First-principles data

r2SCAN on HSE06 geometries run on HfO2 (space group Pca21), Si at the Hf position, charge -1, spin 1/2, about C1 symmetry, nucleus: O with 3 Hf at 2.06 to 2.12 Å, 2.79 Å from the atom with the most spin (remark: the electron may be partly the host's own; in a test radical the isotropic part was over 25% off the all-electron value) finished: isotropic part of the ¹⁷O hyperfine tensor = -26.5 MHz, anisotropic ¹⁷O hyperfine coupling constant b (A∥ = a + 2b) = -3.60 MHz
hybrid DFT (HSE06) run on α-Al2O3 (space group R-3c), O vacancy neighboring N at the O position, charge 0, spin 1/2, about C1 symmetry, nucleus: O with 4 Al at 1.86 to 1.99 Å, 1.94 Å from the atom with the most spin, mean of 2 alike finished: isotropic part of the ¹⁷O hyperfine tensor = -17.8 MHz, anisotropic ¹⁷O hyperfine coupling constant b (A∥ = a + 2b) = -4.22 MHz, nuclear quadrupole coupling constant of ¹⁷O = 1.96 MHz, η_Q = 0.57, local spin population from Voronoi analysis = 0.035 electrons, l = 0 projected spin population in the atom's PAW sphere = 0.002 electrons
DD-PBE0 on HSE06 geometries run on ordered Hf0.5Zr0.5O2 (space group Pc), oxygen–hafnium divacancy, polar orthorhombic phase, Hf and Zr in alternate (001) planes, charge -1, spin 1/2, on the O site with 2 Hf and 1 Zr at a mean 2.11 Å, about C1 symmetry, nucleus: O with 2 Hf at 2.06 to 2.13 Å, 1 O at 2.22 Å and 1 Zr at 2.23 Å, 2.22 Å from the atom with the most spin (remark: this charge is never the stable one) finished: isotropic part of the ¹⁷O hyperfine tensor = -53.2 MHz, anisotropic ¹⁷O hyperfine coupling constant b (A∥ = a + 2b) = -49.3 MHz, nuclear quadrupole coupling constant of ¹⁷O = -4.22 MHz, local spin population from Voronoi analysis = 0.300 electrons
hybrid DFT (HSE06) run on quartz (SiO2) (space group P3221), H interstitial defect neighboring a H interstitial defect, charge -1, spin 1/2, about C2 symmetry, nucleus: O with 2 Si at 1.60 to 1.61 Å, 2.4 Å from the atom with the most spin, mean of 2 alike (remark: this charge is never the stable one) finished: isotropic part of the ¹⁷O hyperfine tensor = -10.5 MHz, anisotropic ¹⁷O hyperfine coupling constant b (A∥ = a + 2b) = -1.45 MHz, nuclear quadrupole coupling constant of ¹⁷O = -5.59 MHz, η_Q = 0.10, local spin population from Voronoi analysis = 0.009 electrons, l = 0 projected spin population in the atom's PAW sphere = 0.001 electrons
r2SCAN on HSE06 geometries run on rutile GeO2 (space group P42/mnm), N on O's site next to a vacancy of O, charge +2, spin 1/2, about C2v symmetry, nucleus: O with 3 Ge at 1.76 to 1.90 Å, 2.99 Å from the atom with the most spin, mean of 2 alike (remark: in a test radical the isotropic part was over 25% off the all-electron value) finished: isotropic part of the ¹⁷O hyperfine tensor = 1.06 MHz, anisotropic ¹⁷O hyperfine coupling constant b (A∥ = a + 2b) = -0.12 MHz
r2SCAN on HSE06 geometries run on monoclinic Ga2O3, Ga vacancy, charge +1, spin 1, on the Ga site with 4 O at a mean 1.84 Å, about C1 symmetry, nucleus: O with 2 Ga at 1.97 to 1.99 Å, with the most spin (remark: a lower, rearranged state exists; the state is in doubt; in a test radical the isotropic part was over 25% off the all-electron value) finished: isotropic part of the ¹⁷O hyperfine tensor = -51.3 MHz, anisotropic ¹⁷O hyperfine coupling constant b (A∥ = a + 2b) = -66.0 MHz
r2SCAN on HSE06 geometries run on zircon-type HfSiO4, Al at the Si position, charge 0, spin 1/2, about Cs symmetry, nucleus: O with 1 Al at 1.82 Å and 2 Hf at 2.20 to 2.35 Å, with the most spin (remark: a lower, rearranged state exists; in a test radical the isotropic part was over 25% off the all-electron value) finished: isotropic part of the ¹⁷O hyperfine tensor = -80.2 MHz, anisotropic ¹⁷O hyperfine coupling constant b (A∥ = a + 2b) = -102 MHz
r2SCAN on HSE06 geometries run on MgO, Mg vacancy, charge -1, spin 1/2, about C4v symmetry, nucleus: O with 5 Mg at 2.14 to 2.22 Å, with the most spin (remark: HSE06, which gave the structure, may spread the hole too far; in a test radical the isotropic part was over 25% off the all-electron value) finished: isotropic part of the ¹⁷O hyperfine tensor = -74.0 MHz, anisotropic ¹⁷O hyperfine coupling constant b (A∥ = a + 2b) = -86.9 MHz
r2SCAN on HSE06 geometries run on tetragonal TiSrO3, strontium–oxygen divacancy, charge +1, spin 1/2, on the O site with 4 Sr and 2 Ti at a mean 2.49 Å, about C1 symmetry, nucleus: O with 2 Ti at 1.93 to 2.30 Å and 3 Sr at 2.58 to 2.94 Å, with the most spin, mean of 2 alike (remark: this charge is never the stable one; some of the distortion may be the host's own; in a test radical the isotropic part was over 25% off the all-electron value) finished: isotropic part of the ¹⁷O hyperfine tensor = -66.0 MHz, anisotropic ¹⁷O hyperfine coupling constant b (A∥ = a + 2b) = -69.4 MHz
hybrid DFT (HSE06) run on ZnGaInO4 (space group P2/m), Ir at the Ga position, Ga and Zn ordered in rows, charge +3, spin 1/2, about Cs symmetry, nucleus: O with 1 Ir at 1.92 Å and 3 In at 2.30 to 2.33 Å, 1.92 Å from the atom with the most spin finished: isotropic part of the ¹⁷O hyperfine tensor = -9.15 MHz, anisotropic ¹⁷O hyperfine coupling constant b (A∥ = a + 2b) = -18.7 MHz, nuclear quadrupole coupling constant of ¹⁷O = -5.57 MHz, η_Q = 0.64, local spin population from Voronoi analysis = 0.107 electrons, l = 0 projected spin population in the atom's PAW sphere = 0.002 electrons
hybrid DFT (HSE06) run on rutile TiO2, titanium–oxygen divacancy, charge -1, spin 1/2, about C1 symmetry, nucleus: O with 2 Ti at 1.75 to 1.86 Å, 2.77 Å from the atom with the most spin (remark: this charge is never the stable one) finished: isotropic part of the ¹⁷O hyperfine tensor = -4.57 MHz, anisotropic ¹⁷O hyperfine coupling constant b (A∥ = a + 2b) = -3.63 MHz, nuclear quadrupole coupling constant of ¹⁷O = -0.87 MHz, η_Q = 0.39, local spin population from Voronoi analysis = 0.022 electrons, l = 0 projected spin population in the atom's PAW sphere = 0.001 electrons
DD-PBE0 on HSE06 geometries run on ZnO, Sb at the Zn position, charge +2, spin 1/2, about C3v symmetry, nucleus: O with 1 Sb at 1.99 Å and 3 Zn at 2.09 Å, 1.99 Å from the atom with the most spin (remark: this charge is never the stable one) finished: isotropic part of the ¹⁷O hyperfine tensor = -113 MHz, anisotropic ¹⁷O hyperfine coupling constant b (A∥ = a + 2b) = -20.5 MHz, nuclear quadrupole coupling constant of ¹⁷O = -3.91 MHz, local spin population from Voronoi analysis = 0.122 electrons
PBEsol on HSE06 geometries run on monoclinic ZrO2, N at the O position, charge 0, spin 1/2, on the O site with 3 Zr at a mean 2.09 Å, about C1 symmetry, nucleus: O with 3 Zr at 2.05 to 2.16 Å, 2.83 Å from the atom with the most spin (remark: this charge is never the stable one) finished: isotropic part of the ¹⁷O hyperfine tensor = -6.56 MHz, anisotropic ¹⁷O hyperfine coupling constant b (A∥ = a + 2b) = -6.74 MHz, nuclear quadrupole coupling constant of ¹⁷O = -0.77 MHz, local spin population from Voronoi analysis = 0.043 electrons
DD-PBE0 on HSE06 geometries run on Si2N2O (space group Cmc21), O on N's site next to a vacancy of N, charge +1, spin 1/2, about C1 symmetry, nucleus: O with 2 Si at 1.70 to 1.71 Å, part of the defect, 4.61 Å from the atom with the most spin (remark: this charge is never the stable one) finished: isotropic part of the ¹⁷O hyperfine tensor = -32.3 MHz, anisotropic ¹⁷O hyperfine coupling constant b (A∥ = a + 2b) = -3.65 MHz, nuclear quadrupole coupling constant of ¹⁷O = 5.75 MHz, local spin population from Voronoi analysis = 0.030 electrons
PBEsol on HSE06 geometries run on bixbyite In2O3 (space group Ia-3), Na on In's site, charge -1, spin 1/2, on the In site with 6 O at a mean 2.18 Å, about C1 symmetry, nucleus: O with 3 In at 2.16 to 2.40 Å and 1 Na at 2.48 Å, with the most spin (remark: this charge is never the stable one) finished: isotropic part of the ¹⁷O hyperfine tensor = -18.9 MHz, anisotropic ¹⁷O hyperfine coupling constant b (A∥ = a + 2b) = -79.1 MHz, nuclear quadrupole coupling constant of ¹⁷O = -7.96 MHz, local spin population from Voronoi analysis = 0.544 electrons
r2SCAN on HSE06 geometries run on cassiterite (SnO2), Ti at the Sn position, charge +1, spin 1/2, about C2v symmetry, nucleus: O with 1 Ti at 1.97 Å and 2 Sn at 2.09 Å, 2.79 Å from the atom with the most spin, mean of 4 alike (remark: in a test radical the isotropic part was over 25% off the all-electron value) finished: isotropic part of the ¹⁷O hyperfine tensor = -4.96 MHz, anisotropic ¹⁷O hyperfine coupling constant b (A∥ = a + 2b) = -6.26 MHz